First-principles data

* CoTi5N6 [C2/m]: DFT-r2SCAN DOS at E_F 0.35 per eV per atom
* CsCeSeF2 [Cmcm]: r2SCAN+rVV10 DOS at E_F 0.19 per eV per atom
* Sc2Zn2Ga [P4/mbm]: DFT-r2SCAN DOS at E_F 0.61 per eV per atom
* RuSi [Pnma]: DFT-r2SCAN DOS at E_F 0.64 per eV per atom
* Sr2PdAmO6 [P21/c]: DFT-r2SCAN DOS at E_F 0.037 per eV per atom
* SrPdGa3 [I4mm]: DFT-r2SCAN DOS at E_F 0.38 per eV per atom
* CrP [P63/mmc]: DFT-r2SCAN DOS at E_F 0.42 per eV per atom
* CaNiAl [Pbcm]: DFT-r2SCAN DOS at E_F 0.43 per eV per atom
* RuBe2 [P63/mmc]: DFT-r2SCAN DOS at E_F 0.61 per eV per atom
* TiMnC [P-62m]: DFT-r2SCAN DOS at E_F 0.27 per eV per atom
* V4SiC2P [P-6m2]: DFT-r2SCAN DOS at E_F 0.56 per eV per atom
* YAu2Te3 [C2/m]: r2SCAN+rVV10 DOS at E_F 0.40 per eV per atom
* Mg3MnNi2 [Fd-3m]: DFT-r2SCAN DOS at E_F 0.55 per eV per atom
* Ag5AuTe6 [C2/m]: r2SCAN+rVV10 DOS at E_F 0.44 per eV per atom
* VCrIrPt [Pmmm]: DFT-r2SCAN DOS at E_F 0.76 per eV per atom
* YCuAs2 [I4/mmm]: DFT-r2SCAN DOS at E_F 0.19 per eV per atom
* AgZnAl14 [Amm2]: DFT-r2SCAN DOS at E_F 0.36 per eV per atom
* Y6ZnTe5 [C2/m]: r2SCAN+rVV10 DOS at E_F 0.36 per eV per atom
* Ca2Pt6Sb [C2/m]: DFT-r2SCAN DOS at E_F 0.50 per eV per atom
* Y4Ag3Al [P4/mmm]: DFT-r2SCAN DOS at E_F 0.65 per eV per atom
* Rb2CeThS4 [P2/m]: r2SCAN+rVV10 DOS at E_F 0.62 per eV per atom
* Sc2CoAgSn2 [P3m1]: DFT-r2SCAN DOS at E_F 0.49 per eV per atom
* Sc2HfZr3N6 [C2/m]: DFT-r2SCAN DOS at E_F 0.26 per eV per atom
* Y5In4 [P63/mcm]: DFT-r2SCAN DOS at E_F 0.59 per eV per atom